Calculated properties

Calculations on a nanosheet of PbO (lead monoxide) (uniaxial strain of +2.4% in the sheet plane, transverse to the shortest primitive vector, no Poisson relaxation) with PET-OMAD-S (machine-learned potential) yield an elastic strain energy of 1.098 meV per atom and a uniaxial stress as force per unit width (positive for tension) of 0.434 N/m.

Calculations on monoclinic AlTaO₄ (aluminium tantalate) in C2/m (+1.5% shear deformation between [010] and [001]) with SevenNet-l3i5+D3(BJ) (machine-learned potential) yield an elastic strain energy of 0.538 meV per atom and a shear stress of 0.963 GPa.

Calculations on a nanosheet of FeSe (iron(II) selenide) (strained +1.6% along both in-plane axes) with PET-OMat-S (machine-learned potential) yield an elastic strain energy of 3.281 meV per atom and a mean in-plane 2D stress (positive = tensile) of 0.906 N/m.

Calculations on PdNi3Ge2Si2 in Pm (+1% biaxial strain in the (001) plane) with PET-MAD-S 1.6 (machine-learned potential) yield an elastic strain energy of -6.643 meV per atom and a direction-averaged in-plane stress σip (positive for tension) of 2.029 GPa.

Calculations on rhombohedral Ga₃AlSb₄ in R3m (under uniaxial strain of -1% in the [0001] direction) with r²SCAN+D3(BJ) yield an elastic strain energy of 0.986 meV per atom and a uniaxial stress (tension positive) of -1.034 GPa.

With DFT (r2SCAN), we obtain for rhombohedral Na₂BiSbO₆ in R3 ((0001) in-plane biaxial strain of +1%) an elastic strain energy of 2.040 meV per atom and a direction-averaged in-plane stress σip (positive for tension) of 2.579 GPa.

With DFT-PBEsol, we obtain for orthorhombic AgCuS (silver copper sulfide) in Cmcm (under uniaxial strain of -1.2% in the [100] direction) an elastic strain energy of 0.597 meV per atom and a uniaxial stress (tension positive) of -0.873 GPa.

With DFT (LDA), we obtain for orthorhombic RbKS₃ in Cmc2₁ (+3% [001] uniaxial strain, lateral dimensions fixed) an elastic strain energy of 2.111 meV per atom and a uniaxial stress (tension positive) of 0.827 GPa.

With PET-OMAD-S (machine-learned potential), we obtain for trigonal Mg₂STe in P3m1 ((11-20) in-plane biaxial strain of -1.2%) an elastic strain energy of 1.312 meV per atom and a direction-averaged in-plane stress σip (positive for tension) of -0.629 GPa.

Calculations on elpasolite cesium lithium yttrium chloride in Fm-3m ((110) in-plane biaxial strain of +1%) with DFT-PBE yield an elastic strain energy of 0.563 meV per atom and a direction-averaged in-plane stress σip (positive for tension) of 0.356 GPa.

With CHGNet 0.3.0 (machine-learned potential), we obtain for tetragonal HgZn₃S₄ in P-4m2 (+2.4% biaxial strain parallel to (001), zero out-of-plane strain) an elastic strain energy of 8.622 meV per atom and a direction-averaged in-plane stress σip (positive for tension) of 2.549 GPa.

Calculations on Ba2SrTi3O9 in Cm (+0.75% biaxial strain in the (001) plane) with SevenNet-l3i5 (machine-learned potential) yield an elastic strain energy of 0.467 meV per atom and a direction-averaged in-plane stress σip (positive for tension) of 0.821 GPa.

Calculations on monoclinic Au₉InSn₂ in P2 ((001) in-plane biaxial strain of +3.6%) with DFT (r2SCAN) (remark: doubtful) yield an elastic strain energy of 9.337 meV per atom.

Calculations on monoclinic Sc₂GeHfO₇ in Cm ((001) in-plane biaxial strain of +2%) with DFT-PBE yield an elastic strain energy of 6.830 meV per atom and a direction-averaged in-plane stress σip (positive for tension) of 4.074 GPa.

With PET-OMat-S (machine-learned potential), we obtain for Al3PAs2 in I-4m2 (-2.25% uniaxial strain along [100], other dimensions held) an elastic strain energy of 4.941 meV per atom and a uniaxial stress (tension positive) of -3.182 GPa.

Calculations on In5Sb3As2 in I-4m2 (-0.75% biaxial strain in the (001) plane) with DFT-PBE (remark: doubtful) yield an elastic strain energy of 0.702 meV per atom.

With PET-OMat-S+D3(BJ) (machine-learned potential), we obtain for BaSrTi2O6 in Fm-3m (+1% biaxial strain in the (110) plane) an elastic strain energy of 2.777 meV per atom and a direction-averaged in-plane stress σip (positive for tension) of 3.500 GPa.

Calculations on tetragonal NaLaTi₂O₆ (sodium lanthanum titanate) in I-42m (+2.4% biaxial strain parallel to (100), zero out-of-plane strain) with SevenNet-l3i5+D3(BJ) (machine-learned potential) yield an elastic strain energy of 16.45 meV per atom and a direction-averaged in-plane stress σip (positive for tension) of 8.996 GPa.

With PET-OMat-S (machine-learned potential), we obtain for Al3P2As in C222 (+1.6% biaxial strain in the (001) plane) an elastic strain energy of 4.033 meV per atom and a direction-averaged in-plane stress σip (positive for tension) of 1.835 GPa.

Calculations on GaAlP2 in R3m (-2.25% biaxial strain in the (11-20) plane, other dimensions held) with GFN1-xTB (tight binding) yield an elastic strain energy of 12.02 meV per atom and a direction-averaged in-plane stress σip (positive for tension) of -4.158 GPa.

Calculations on orthorhombic FeCo₃ in Pmm2 (+1% biaxial strain parallel to (001), zero out-of-plane strain) with CHGNet 0.3.0 (machine-learned potential) yield an elastic strain energy of 1.513 meV per atom and a direction-averaged in-plane stress σip (positive for tension) of 2.103 GPa.

With MACE-MPA-0 (machine-learned potential), we obtain for NbTiN2 in P4/mmm (+2% biaxial strain in the (100) plane, other dimensions held) an elastic strain energy of 15.09 meV per atom and a direction-averaged in-plane stress σip (positive for tension) of 11.11 GPa.

With DFT (LDA), we obtain for monoclinic W₄SSe₇ in Cm (+3% [100] uniaxial strain, lateral dimensions fixed) an elastic strain energy of 3.187 meV per atom and a uniaxial stress (tension positive) of 1.518 GPa.

With MACE-MPA-0 (machine-learned potential), we obtain for tetragonal ZrTi₄N₅ in I4/m ((001) in-plane biaxial strain of +2%) an elastic strain energy of 12.61 meV per atom and a direction-averaged in-plane stress σip (positive for tension) of 9.338 GPa.